DFT results

Q: What does rev-vdW-DF2 with HSE06 band edges give for nickel substituting for gallium in ordered Ga0.25Al0.75P in #215 (ordered alloy, elemental reference states for all atomic chemical potentials) (remark: not checked against measurements)?
A: The formation energy with Fermi level in mid gap is 1.97 eV and the most stable charge with Fermi level in mid gap is -1 e.

Task: estimate the rev-vdW-DF2//r²SCAN+rVV10 result for the reaction O-H* + O-Ga(OH)2* → (O)2Ga(OH)* + H2O (condensation; following O-H* + GaMe3 → O-GaMe2* + CH4 and then O-GaMe2* + H2O → O-GaMe(OH)* + CH4 and then O-GaMe(OH)* + H2O → O-Ga(OH)2* + CH4; the grafted Ga is bonded to one O and one OH of the surface) on hydroxylated beta-Ga2O3 (010) surface with 5.8 terminal and 5.8 bridging OH groups per square nanometre (surface supercell of 1.37 nm²) (remark: not checked against measurements; may be largely strain).
Answer: reaction energy (to the separated products) 1.59 eV, reaction energy (to the adsorbed products, before desorption) 0.43 eV and desorption energy of the gaseous product 1.16 eV